Task: estimate the transition-state theory on optB88-vdW//r²SCAN+rVV10 result for the reaction Mo(NtBu)2(NMe2)* + H2 → MoH(NtBu)2* + HNMe2 on amorphous Si3N4 with 4.3 NH2 and 4.3 NH per nm², carrying the product of N-H* + Mo(NtBu)2(NMe2)2 → N-Mo(NtBu)2(NMe2)* + HNMe2 (surface cell area 2.33 nm², p = 10 Pa) (remark: not checked against measurements; its edge-sharing tetrahedra may be unusually reactive; one patch of a glass that a learned potential made; the adsorbed and transition states count from slightly different forms of the surface; the reference surface relaxed to a lower form; the slab has a lower form).
Answer: log₁₀ of the net reaction rate per surface site (s⁻¹) at 150 °C, side reactions ignored -14.4, log₁₀ of the net reaction rate per surface site (s⁻¹) at 250 °C, side reactions ignored -11.3, log₁₀ of the net reaction rate per surface site (s⁻¹) at 350 °C, side reactions ignored -9.1 and log₁₀ of the net reaction rate per surface site (s⁻¹) at 450 °C, side reactions ignored -7.5

Q: What does transition-state theory on r²SCAN+rVV10 give for the reaction CoCp2 → Co(C5H5)* + C5H5* (CoCp2 = bis(cyclopentadienyl)cobalt) at a full inhibitor layer of aniline (bound by aniline → C6H6N* + ½ H2; 2.0 per nm²) on clean cobalt (0001) surface (surface cell area 1.47 nm², p = 10 Pa) (remark: not checked against measurements; a surface atom is drawn up, over an unknown barrier; an upper limit; from a constrained structure, not a true saddle; the final products' energy is unknown; the true top may be higher; with estimated vibrations)?
A: The log₁₀ of the net reaction rate per surface site (s⁻¹) at 150 °C, side reactions ignored is -21.6, the log₁₀ of the net reaction rate per surface site (s⁻¹) at 250 °C, side reactions ignored is -17.7 and the log₁₀ of the net reaction rate per surface site (s⁻¹) at 350 °C, side reactions ignored is -15.1.